* Ba2CdO3 (I4/mmm): TASK calculated E_g (direct) 3.310 eV
* WSTe (Cm): HSE06 hybrid DFT calculated E_g (direct) 1.050 eV
* NaNbWO6 (P-421m), +0.5% biaxial strain in the (001) plane: evGW0@r2SCAN calculated E_g (direct) 4.172 eV
* C32H16O6 (P21/c): HSE06+D3(BJ) (remark: doubtful: the cell isn't fully relaxed) calculated E_g (direct) 1.566 eV
* C₄H₅Br₃O₃ (P1̄, triclinic), under 6 GPa pressure: N12-SX calculated E_g (direct) 4.620 eV
* Ga2Al2Se3S (P3m1), at 4 GPa: rev-vdW-DF2 calculated E_g (direct) 1.381 eV
* MgZnGa₂Al₂O₈ (Imm2, orthorhombic), -1.5% biaxial strain in (001), no Poisson relaxation: PBE0 calculated E_g (direct) 6.417 eV, median energy of optical transitions 14.57 eV
* pyrochlore bismuth stannate, (110) plane strained biaxially by -1%: HSE06 hybrid DFT calculated E_g (direct) 4.212 eV, E(ε) − E(0) 2.801 meV atom⁻¹, average in-plane stress (tensile positive) -3.120 GPa